the gas-phase dissociative electron attachment e⁻ + RuOF2 → RuF2⁻ + O by ωB97M-V//ωB97X-D3(BJ) (remark: not checked against measurements) -> thermochemical reaction threshold ΔE(0 K) 1.98 eV
monolayer CuInP2S6 in the CuInP2S6-type structure, relaxed from a polar start, dipole pointing up by DFT-LDA (remark: not checked against measurements; another form is lower than the polar one) -> valence band edge Ev relative to the vacuum above the top surface -5.982 eV, conduction band minimum relative to the top vacuum level -4.233 eV
a-SiO2 with an OH site density of 4.1 sites/nm², reaction O-H* + Mo(NtBu)2(NMe2)2 → O-Mo(NtBu)2(NMe2)* + HNMe2 (Mo(NtBu)2(NMe2)2 = bis(tert-butylimido)bis(dimethylamido)molybdenum) at a full inhibitor layer of butylphosphonic acid (bound by BuPO3H2 + OH* → PC4H10O3* + H2O; 3.4 per nm²), less one molecule per cell,, cell footprint 1.45 nm², gas pressure set to 10 Pa by transition-state theory on HSE06-D3(BJ)//r2SCAN+rVV10 (remark: not checked against measurements; a lower path may exist; one patch of a glass that a learned potential made; the slab has a lower form; with estimated vibrations) -> log10 k_fwd (k_fwd in s⁻¹, adsorbed reactant) at 250 °C -1.7
reaction 2/3 Ru3(CO)12(g) + 6 SiH2I2(g) → Ru2Si3(s) + 3 SiI4(g) + 8 CO(g) + 6 H2(g) by ωB97M(2) with measured sublimation enthalpies and rev-vdW-DF2's formation energy of the solid (remark: the same calculation in ωB97M-V missed its lab check) -> reaction enthalpy at 298 K 1.46 eV
gas-phase dissociative ionization e⁻ + ZnEtBr → ZnEt⁺ + Br + 2 e⁻ by PBE0-D3(BJ)//ωB97X-D3(BJ) (remark: not checked against measurements) -> thermochemical reaction threshold ΔE(0 K) 11.03 eV
bond scission of adsorbed CH3CH that gives CH2CH* and H* on tungsten (110) by r2SCAN+rVV10//rev-vdW-DF2 (remark: not checked against measurements) -> ΔE_rxn (species adsorbed separately) -0.95 eV
pristine Cu(111), bis(ethylcyclopentadienyl)ruthenium adsorbed on a full inhibitor layer of aniline (bound by aniline → C6H6N* + ½ H2; 5.4 per nm²), less one molecule per cell,, cell footprint 1.48 nm², gas pressure set to 10 Pa by transition-state theory on optB88-vdW//r2SCAN+rVV10 (remark: not checked against measurements; with estimated vibrations) -> log10 of the equilibrium fractional coverage by the intact molecule at 250 °C, ignoring reactions -6.6
RhSi in P2_13, unsupported nanowire of diameter 0.44 nm with its axis along [110], made, Rh4Si4 per period, 8 atoms in total by PBEsol on rescaled r2SCAN geometries (remark: partly reconstructed from the ideal cut) -> density of states at the Fermi level 0.875 states/(eV atom)
Ta3N5 in Cmcm, La_Ta, 8f Wyckoff site, 6 N neighbours, mean distance 2.09 Å by r2SCAN with HSE06 band edges -> upper limit of the stable charge-state range 4 e, lowest stable net charge -2 e
dissociative electron attachment to gas-phase Ir(PF3)3 producing Ir(PF3)2⁻ and PF3 by B2GP-PLYP-D3(BJ)//ωB97X-D3(BJ) (remark: not checked against measurements) -> thermochemical reaction threshold ΔE(0 K) -0.98 eV
CH2CHCHCH2 on Al-terminated θ-CuAl2(001) by rev-vdW-DF2 -> d(C_ads–Al_surf), shortest 2.01 Å, carbon–carbon bond length in the adsorbate 1.53 Å
reaction MoO(Cp)* → Mo(Cp)* + O* on Mo(111) by harmonic transition-state theory on rev-vdW-DF2 (remark: this method missed its lab check on barriers) -> log10(k1/s⁻¹), forward step, T = 200 °C 5.7, log10(k1/s⁻¹), forward step, T = 300 °C 7.1, log10(k1/s⁻¹), forward step, T = 400 °C 8.0, log10(k_rev/s⁻¹) at 300 °C, per site at unit coverages 4.7
(2×1)-reconstructed Si0.5Ge0.5(100) with each dimer atom capped by one Cl, reaction Cl* + Si2H6 → H* + SiH2(SiH3)Cl, 1.22 nm² periodic slab model by r2SCAN+rVV10 (remark: not checked against measurements; one random arrangement of the alloy) -> reaction energy with the products still adsorbed, referenced to the separated reactants -0.18 eV, energy of the separated products relative to the separated reactants -0.01 eV, gaseous product desorption energy 0.17 eV
gas-phase reaction [B(OtBu)3]2 → 2 B(OtBu)3 by ωB97M(2)//PBE0-D3(BJ) (remark: not checked against measurements; the dimer is a loose pair) -> enthalpy of dissociation at 298 K 24.7 kJ/mol
TaRh2 in Pnma, DFT-r2SCAN optimised structure, b0 < a0 < c0 by HSE -> specific Sharvin conductance, (111) plane 0.269 ×10¹⁵ S/m²
the gas-phase dissociative ionization e⁻ + Mo(C6H6)(CO) → Mo(CO) + C6H6⁺ + 2 e⁻ by PBE0-D3(BJ)//ωB97X-D3(BJ) (remark: not checked against measurements; the double hybrid and the other functionals disagree) -> thermochemical reaction threshold ΔE(0 K) 11.61 eV